According to HSE06, orthorhombic Ag₂CuAl₄ (Imm2) (remark: doubtful: it includes the strain energy of another functional's geometry) has a ΔEf of -0.01 eV atom⁻¹.
At the r2SCAN level, a neutral Pt vacancy in hexagonal LaPtAs (P6₃/mmc) (pure-element reservoirs, 24-atom supercell) shows a formation energy of 1.22 eV.
At the r2SCAN level, Ni substituting for Co in tetragonal TiRhCoIn (I-4m2) (1/8 substitution) (remark: doubtful: it includes the strain energy of another functional's geometry) shows a substitution energy of 0.09 eV.
At the HSE06 level, the tetragonal VHfTaC₃ (110) surface (I4mm) (film thickness 4.4 Å) shows a workfunction of 3.26 eV.
According to HSE06, In substituting for Nb (site 1 of 2) in trigonal Nb₂W₃Si₃C₈ (P3m1) (25% In substitution) has an electronic density of states near the Fermi level (within about 0.4 eV) of 0.307 states/eV per atom.
At the MACE-MPA-0 (machine-learned potential) level, monoclinic Ba₂HfZr₂O₈ (C2/m) shows a transverse elastic wave velocity in the polycrystal of 2.536 km/s and a θD^el of 329.1 K.
According to r2SCAN, a neutral Al vacancy (site 2 of 4) in monoclinic Ga₂Al₄N₃P₃ (Cm) (48-atom supercell) (remark: doubtful: the result may have an error that comes from the set-up or the analysis) has a mean outward displacement of first-shell atoms from the defect site of 0.517 Å.
At the TM level, a neutral Cu-on-Ru antisite in orthorhombic RuCuO₄ (Pnc2) (pure-element reservoirs, 24-atom supercell) (remark: doubtful: it includes the strain energy of another functional's geometry) shows a formation energy of 3.22 eV.
According to PBEsol, the rhombohedral Ti₃WRu₄ (11-20) surface (R-3m) (film thickness 8.6 Å) has a surface energy of 2.53 J/m2.
According to r2SCAN+rVV10, Au substituting for Mg in monoclinic Mg₂C₃ (C2/m) (1/16 substitution) has a substitution energy of 3.55 eV.
According to HSE06, the (010) surface of ErSeO3Cl (Pnma) (10.4 Å film) (remark: doubtful) has a calculated bandgap of 5.32 eV.
At the PBEsol+D3(BJ) level, B1 CdSe shows a calculated HOMO-LUMO energy gap ΔEHL of 0.000 eV.
According to SevenNet-l3i5 (machine-learned potential), monoclinic CoPt₂Ge₄ (C2/m) (remark: without LO-TO splitting) has a highest-frequency Γ mode without LO–TO splitting of 257 cm^-1.
According to r2SCAN, the orthorhombic Sr₂In₃ (100) surface (Fdd2) (film thickness 11.3 Å) has a surface energy of 0.69 J/m2.
At the PBEsol level, the monoclinic FeCr₂S₄ (010) surface (C2/m) (film thickness 7.8 Å) (remark: doubtful) shows an average nearest-neighbor distance ⟨dNN⟩ of 2.172 Å, a distance between the top and bottom atomic planes of the slab of 6.853 Å and a closest atom–atom distance of 2.074 Å.
According to SevenNet-l3i5 (machine-learned potential), a neutral Al vacancy in monoclinic Al₂Si₂O₇ (P2₁/c) (pure-element reservoirs, 44-atom supercell) has a formation energy of 12.03 eV.
At the r2SCAN level, the (101) surface of PtCuGa4 (P4/mmm) (13.5 Å film) shows an electronic density of states near the Fermi level (within about 0.2 eV) of 0.363 states/eV per atom.
At the r2SCAN level, hexagonal EuPdP (P6₃/mmc) shows a net magnetization of 2.19 μB per atom.
According to PBEsol, a neutral Sr vacancy in SrGeF6 (R-3) (32-atom cell) has a total spin magnetic moment of the cell of 2 Bohr magnetons and a maximum spin magnetic moment on a single atom of 0.210 Bohr magnetons.
At the PBEsol level, a neutral Si-on-Sn antisite (site 5 of 6) in monoclinic Sn₆GeSi₅ (Pm) (24-atom supercell) shows an electronic density of states near the Fermi level (within about 0.4 eV) of 0.089 states/eV per atom.
According to r2SCAN, a neutral Ca vacancy (next to 12 Al, 1 Ca and 3 La) in Ca3LaAl8 (R3m) (48-atom cell) has an electronic density of states near the Fermi level (within about 0.4 eV) of 0.487 states/eV per atom.
According to HSE06, a (110)-oriented film of MgY₂Sc (ca. 7 Å thick, outermost magnesium exchanged for aluminum) has a calculated bandgap of 0.00 eV.
At the PBEsol level, tetragonal Rh₂CoSb (I4/mmm) shows a volume per atom of 14.2 Å³ per atom.
At the HISS level, the (10-10) surface of Sc3Pt2Sn3 (P-62m) (19.3 Å film) (remark: doubtful: it includes the strain energy of another functional's geometry) shows a surface energy of 1.52 J/m2.
At the r2SCAN level, a neutral Sb vacancy (site 4 of 4) in monoclinic In₈PAs₃Sb₄ (Pm) (32-atom supercell) shows a mean outward displacement of first-shell atoms from the defect site of -0.314 Å and a maximum atomic displacement in the host lattice of 0.875 Å.
According to HSE06, a (111)-oriented film of Mn₃Sb (ca. 9 Å thick, outermost manganese exchanged for iron) (remark: doubtful) has a workfunction of 4.24 eV.
According to HSE06, Sb substituting for Ge (site 3 of 3) in orthorhombic La₂Pt₃AgGe₄ (C222) (1/12 substitution) has an electronic density of states near the Fermi level (within about 0.4 eV) of 0.326 states/eV per atom.
At the rev-vdW-DF2 level, monoclinic Bi₄TeSe₃S₂ (Cm) shows a ΔEf of -0.40 eV atom⁻¹.
According to sX-LDA, the cubic Cs₂AgIrCl₆ (110) surface (Fm-3m) (film thickness 10.7 Å) has a calculated bandgap of 1.50 eV.
According to optB88-vdW, tetragonal BaGaSbF (P4/nmm) has an electronic density of states near the Fermi level (within about 0.2 eV) of 0.183 states/eV per atom.
At the r2SCAN+rVV10 level, orthorhombic Pd₆NiIn₅ (Immm) shows a volume per atom of 16.5 Å³ per atom.
At the HSEsol level, the tetragonal MgTe (100) surface (P4₂/mnm) (film thickness 11.6 Å) shows an ionization potential of 6.70 eV.